Simulation summary

Crystal  Symmetry  Theory  Calculated band-gap energy [eV]
BiFeO3  P4mm  r2SCAN meta-GGA  1.60